Q: What does optB88-vdW//rev-vdW-DF2 give for the surface reaction CH3CH2CH(ads) → CH3CH2C(ads) + H(ads) on C49-TiSi2(021) with Si termination (lattice parameters a < c < b) (remark: the same calculation in rev-vdW-DF2 missed its lab check)?
A: The activation energy from the adsorbed reactant is 0.72 eV.